DFT results

- Pd2Au5Zn (Pbam), Li substituting for Au (site 2 of 3), 5% Li: r2SCAN lattice parameter a 5.723 Å, lattice constant b 11.45 Å, unit-cell parameter c 3.964 Å, mean dopant–neighbour distance over the 12 closest atoms 2.805 Å, relative change in volume per atom -0.852 %
- Ga₂AuRh₄Fe (P4/mmm, tetragonal): PBEsol lattice parameter a 4.048 Å, unit-cell parameter c 6.756 Å, volumetric mass density 12.06 g/cm³, average nearest-neighbor distance 2.597 Å, average distance from Au to its 12 nearest neighbors 2.767 Å
- Sn₃GaMg₄Ba₂ (C222, orthorhombic), zinc substitutional on magnesium (site 2 of 3), 1 in 12: r2SCAN lattice parameter a 6.789 Å, lattice constant b 6.858 Å, unit-cell parameter c 12.11 Å, mean dopant–neighbour distance over the 4 closest atoms 2.851 Å, relative change in volume per atom -1.167 %
- K₂HTiF₇ (P2₁/m, monoclinic), chlorine substitutional on fluorine (site 2 of 5), 1 in 28: HSE06 lattice parameter a 6.193 Å, lattice constant b 6.030 Å, unit-cell parameter c 9.555 Å, mean distance between the dopant and the closest atom 1.901 Å, relative change in volume per atom 3.708 %
- ZnKAs (P-6m2, hexagonal): r2SCAN lattice parameter a 4.200 Å, unit-cell parameter c 5.183 Å
- ordered In₀.₈Al₀.₂Sb (I-4, tetragonal): r2SCAN lattice parameter a 10.23 Å, unit-cell parameter c 6.477 Å
- Cu₂ThBa₂Se₅ (C2/m, monoclinic): r2SCAN lattice parameter a 14.18 Å, lattice constant b 4.281 Å, unit-cell parameter c 9.806 Å
- ordered W₀.₂₅Mo₀.₇₅S₀.₅Te₁.₅ (P3m1, trigonal): rev-vdW-DF2 lattice parameter a 3.441 Å, unit-cell parameter c 27.20 Å
- TaWSSe3 (Cm), Sb substituting for Se (site 1 of 6), 1 in 12: r2SCAN+D3(BJ) lattice parameter a 27.01 Å, lattice constant b 3.309 Å, unit-cell parameter c 5.722 Å, mean dopant–neighbour distance over the 3 closest atoms 2.901 Å, relative change in volume per atom 0.814 %
- Cu₂Ti (P6₃/mmc, hexagonal), zinc substitutional on copper (site 1 of 2), 1 in 24: r2SCAN lattice parameter a 4.861 Å, unit-cell parameter c 7.911 Å, mean dopant–neighbour distance over the 6 closest atoms 2.449 Å, relative change in volume per atom 0.467 %
- ordered In₀.₅Ga₀.₅P₀.₅As₀.₅ (Pmm2, orthorhombic): HSE06 lattice parameter a 4.074 Å, lattice constant b 4.085 Å, unit-cell parameter c 11.65 Å, volumetric mass density 4.977 g/cm³, average nearest-neighbor distance 2.484 Å, minimum interatomic distance 2.412 Å
- ordered MoGe₀.₅Si₁.₅ (P4mm, tetragonal), gallium substitutional on germanium, 1 in 4: r2SCAN lattice parameter a 3.225 Å, unit-cell parameter c 7.961 Å, mean dopant–neighbour distance over the 10 closest atoms 2.668 Å, relative change in volume per atom 0.016 %
- Nb4W2C5 (C2), V substituting for W, 16.7% V: r2SCAN lattice parameter a 5.399 Å, lattice constant b 9.471 Å, unit-cell parameter c 5.373 Å, mean dopant–neighbour distance over the 5 closest atoms 2.142 Å, relative change in volume per atom -0.494 %
- Al₆Ge₅ (R-3c, rhombohedral), gallium substitutional on germanium (6-fold site), 1 in 30: r2SCAN lattice parameter a 11.43 Å, unit-cell parameter c 11.72 Å, mean dopant–neighbour distance over the 6 closest atoms 2.575 Å, relative change in volume per atom -0.007 %
- V₂Sr₃O₈ (R-3m, rhombohedral), lead substitutional on strontium (10-fold site), 1 in 6: HSE06 lattice parameter a 5.649 Å, unit-cell parameter c 20.04 Å, mean dopant–neighbour distance over the 10 closest atoms 2.768 Å, relative change in volume per atom 0.616 %
- AlNaSe₂ (I-42d, tetragonal), phosphorus substitutional on selenium, 1 in 16: HSE06 lattice parameter a 6.569 Å, unit-cell parameter c 9.810 Å, mean dopant–neighbour distance over the 2 closest atoms 2.353 Å, relative change in volume per atom 0.044 %
- chalcopyrite CuGaS2 (I-42d), C substituting for Ga, 25% C: r2SCAN lattice parameter a 5.255 Å, unit-cell parameter c 10.31 Å, mean dopant–neighbour distance over the 4 closest atoms 2.066 Å, relative change in volume per atom -4.425 %
- AgErTe₂ (P-42₁m, tetragonal): PBEsol lattice parameter a 6.910 Å, volumetric mass density 7.789 g/cm³, average nearest-neighbor distance 2.872 Å, minimum interatomic distance 2.839 Å; vs measured: density = 7.6 g/cm³ (tetragonal, AgGdTe2 type, single crystal, X-ray)
- ordered CrW₀.₅Mo₀.₅N₂ (P3m1, trigonal): r2SCAN lattice parameter a 2.787 Å, unit-cell parameter c 21.64 Å
- Al₂CuPt₂ (P4/mbm, tetragonal): r2SCAN lattice parameter a 7.255 Å, unit-cell parameter c 2.806 Å
- Ba6Ga5N (R-3c), Cd substituting for Ga (4-fold site), 1 in 10: r2SCAN lattice parameter a 7.966 Å, unit-cell parameter c 42.08 Å, mean dopant–neighbour distance over the 4 closest atoms 2.853 Å, relative change in volume per atom 1.643 %
- Ir₂BaBAs (I4mm, tetragonal): r2SCAN lattice parameter a 3.994 Å, unit-cell parameter c 12.17 Å
- Al₄In₂P₃Sb₃ (P3m1, trigonal), silicon substitutional on aluminum (site 2 of 4), 6.25% Si: r2SCAN lattice parameter a 4.218 Å, unit-cell parameter c 20.62 Å, mean dopant–neighbour distance over the 4 closest atoms 2.520 Å, relative change in volume per atom -0.101 %
- SnSi₂ (Pm, monoclinic): r2SCAN lattice parameter a 7.135 Å, lattice constant b 4.114 Å, unit-cell parameter c 10.05 Å